1. L12 MgAg$_{3}$, (1 1 1) facet, 4.7 Å film: GGA-PBEsol (remark: doubtful) work function φ 4.15 eV
2. TiSnS$_{2}$Se$_{2}$ [C2/m, No. 12], two-dimensional (2D) nanosheet, 2 layers: PBE+D3(BJ) work function φ 5.86 eV
3. ScRu, (110)-oriented film, about 9 Å thick: GGA-PBE work function φ 3.98 eV
4. Sc2SeTe2 [R-3m], sheet, 1 layer: DFT-LDA (remark: doubtful) work function φ 5.29 eV